According to PBEsol, a neutral N interstitial in RhPt4Al5 (space group P4/m) (30-atom cell) has an electronic density of states near the Fermi level (within about 0.4 eV) of 0.290 states/eV per atom.
At the HSE12s level, a neutral Ag vacancy (V_{Ag}) (10-fold site) in trigonal Ag₅Ge₂O₆ (space group P3̄1m) (39-atom cell) shows an electronic density of states near the Fermi level (within about 0.4 eV) of 0.119 states/eV per atom.